clean Ru(0001), surface Ru atom (bonded to H and 9 Ru; level with the adsorbate-free surface's top heavy atom; one of 2 alike) beside intact adsorbed SiMe3(NHSiMe3), adsorbed at a surface density of 0.99 × 10¹⁴ per cm²; r²SCAN ΔSCF on r²SCAN+rVV10 geometries (remark: its lab check passed, but had no case like this; at best metastable, as a reacted form is lower); Ru 3d5/2 core-electron binding energy (CEBE) from E<sub>F</sub> on a scale anchored to one measured line 279.69 eV; Ru 3d5/2 binding energy shift relative to the substrate peak -0.30 eV; Ru 3d5/2 initial-state shift vs. the substrate line -0.26 eV; Ru 3d5/2 final-state shift vs. the substrate line -0.04 eV